Computed values

Q: What does PET-MAD-S 1.6 (machine-learned potential) give for ScIrAg6 intermetallic [#225] (remark: without LO-TO splitting)?
A: The highest zone-center phonon is 211 cm⁻¹.

Q: What does PET-OMat-S (machine-learned potential) give for lanthanum yttrium oxide [#156] (-0.75% isotropic strain within the (0001) plane)?
A: The volume is 15 Å³ per atom.

Task: estimate the DFT-PBEsol result for ordered AlAs0.25Sb0.75 [#121].
Answer: lowest optical phonon at the zone centre (negative if imaginary) 66.49 cm⁻¹

Task: estimate the DFT (r2SCAN) result for Sr2La2Ag2SeS5 [Cm].
Answer: volume 26 Å³ per atom

Task: estimate the optB88-vdW result for MnCuAl intermetallic [#129] (remark: doubtful: it includes the strain energy of another functional's geometry).
Answer: formation energy -0.2 eV per atom

Task: estimate the DFT (r2SCAN) result for CaZnSi2 (calcium zinc silicide) [#166].
Answer: density 3.414 g/cm³, mean distance to the nearest neighbour 2.654 Å, lattice constant a 4.197 Å, lattice constant c 15.46 Å and mean distance from the Si site to its 3 nearest neighbours 2.502 Å

Experimentally, unstrained MnGaGe (Cu2Sb type, P4/nmm) has an ordered moment of 1.66 μB (for Mn, M(I) site).
Q: What does rVV10 give for MnGaGe (manganese gallium germanide) [#129] (-3.6% biaxial (100) strain at constant perpendicular cell length)?
A: The density of states within about 0.2 eV of the Fermi level is 0.563 states/eV per atom, the spin polarisation near the Fermi level is -50.83 % and the largest spin moment on one atom is 1.745 μB.

Q: What does PET-MAD-S 1.6 (machine-learned potential) give for InGa4AlSb6 [P3m1]?
A: The bulk modulus is 48 GPa.

Q: What does MACE-MPA-0 (machine-learned potential) give for CuPdP (copper palladium phosphide) [#216]?
A: The bulk modulus is 115 GPa.

Task: estimate the TM result for Pd4AuIn [C2/m] (at 6 GPa).
Answer: volume 15 Å³ per atom

Task: estimate the PET-OMAD-S (machine-learned potential) result for Y2CSe [#194].
Answer: elastic constant C44 73.93 GPa, Poisson's ratio (Hill average) 0.222, longitudinal speed of sound in a polycrystal 5.806 km/s, transverse speed of sound in a polycrystal 3.471 km/s and elastic Debye temperature 423.9 K

As measured, CMo2 (phase not stated) has a band gap of 0 eV (a metal, no gap).
Q: What does OFR2 give for CMo2 [#164]?
A: The calculated band gap is 0.0 eV.